clean NiSi(010) (Pnma setting, b the shortest axis), surface Ni atom (bonded to 4 Si, and to Cl of the adsorbate; 0.2 Å above the adsorbate-free surface's top heavy atom) beside intact adsorbed TaCl5, 0.89 nm⁻² coverage by r2SCAN ΔSCF on r2SCAN+rVV10 geometries (remark: its lab check passed, but had no case like this; the thin slab distorts; the surface is metastable, as it has a lower form; at best metastable, as a reacted form is lower) → core-level Ni 2p3/2 binding-energy shift (relative to the substrate's own line) -0.82 eV, initial-state part of the Ni 2p3/2 shift (relative to the substrate's own line) -0.74 eV, final-state (screening) part of the Ni 2p3/2 shift (relative to the substrate's own line) -0.08 eV